Computed values

Crystal, Space group, Theory, Result
K₂F, No. 164, r²SCAN, magnetic moment 0.00 μB per atom
baddeleyite-type titania, No. 14, "Meep, on r2SCAN with the gap of HSE06", efficiency of a flat lens's zone at 633 nm 61 %
MoW₆Te₁₄, No. 176, HSE, volume 27.2 Å³ per atom
Ca2Ge7O16, P-4b2, Boltzmann equation in r2SCAN, "share of the lattice thermal conductivity that is tunnelling between modes at 300 K by the Boltzmann equation in r2SCAN 24.01 %; mean width of the phonons, as a share of their frequency, at 300 K by the Boltzmann equation in r2SCAN 1.53 %"
MnPaGe, No. 12, r²SCAN, bulk modulus 125 GPa
Rh₂SiP₂Te, No. 4, HSEsol, volume 16.6 Å³ per atom
Sc₃GeS₂, No. 71, "r2SCAN, harmonic", root-mean-square displacement of Ge along one axis at 298 K by r2SCAN 0.071 Å
AlCdCuTe₃, No. 8, r2SCAN+rVV10, volume 29.4 Å³ per atom